Computed values

* CdMnS2 (space group Pmm2): AK13 (remark: not the ground state) harmonic average of the effective mass of holes over crystal directions 0.682 m_e, largest on-site spin moment 4.543 μB
* ordered Zr₀.₅Ti₀.₅Br₄ (space group P2, no. 3): rVV10 (remark: doubtful) harmonic average of the effective mass of holes over crystal directions 0.963 m_e